r2SCAN predicts that AuCu3-type Pd₃Mg has a volume of 15.2 Å³/atom.
r2SCAN gives RhLaCa₂ (#62) a volume of 31.3 Å³/atom.
r2SCAN gives GaNb₃C₂ (#194) a volume of 13.3 Å³/atom.
r2SCAN predicts that Fe4Ni (Fmmm) has a volume of 11.5 Å³/atom.
r2SCAN predicts that WZrO₄ (#13) has a volume of 12.0 Å³/atom.
r2SCAN predicts that Ga₃ZnNd (#119) has a volume of 19.1 Å³/atom.
r2SCAN+rVV10 predicts that Sc₃LaS₆ (#11) has a volume of 21.0 Å³/atom.
r2SCAN predicts that Hf₃YN₄ (#166) has a volume of 12.2 Å³/atom.
r2SCAN gives InNi₂Er₅ (#140) a volume of 23.6 Å³/atom.
r2SCAN gives Au₈Ni₄La (#139) a volume of 16.6 Å³/atom.
r2SCAN+rVV10 gives n = 3 Ruddlesden–Popper Ti₃Sr₄O₁₀ a volume of 12.5 Å³/atom.
r2SCAN predicts that In3Te2 (R-3m) has a volume of 30.9 Å³/atom.